{"compound": "cesium antimonide CsSb", "space_group": "#194", "method": "rev-vdW-DF2", "remark": "doubtful: it includes the strain energy of another functional's geometry", "E_form [eV/atom]": 0.6}